Computed values

Q: What does r2SCAN+rVV10, against HSE06's band edges give for the Sb(Te) defect in wurtzite CdTe in P63mc?
A: The acceptor level above the VBM is 0.49 eV and the depth of the defect's deepest level from the nearer band edge is 0.49 eV.

Task: estimate the HSE06 result for the Vac(Se)× defect in rhombohedral ordered ZnSe0.8S0.2 in R3m (Se-rich conditions).
Answer: E_f 3.83 eV

Task: estimate the HSEsol result for Cu2GaBSe4 in I-4.
Answer: calculated minimum vertical gap between the valence and conduction bands 2.20 eV, calculated band gap with SOC 2.13 eV, density 5.76 g/cm³ and decomposition energy ΔE_d (compound minus competing phases) 10 meV/atom

Task: estimate the r2SCAN result for Ce2GdSi2 in P4/mbm.
Answer: density 6.35 g/cm³, decomposition energy ΔE_d (compound minus competing phases) 18 meV/atom, cohesive energy (E_coh) 4.95 eV/atom and D(E_F) 1.10 per eV per atom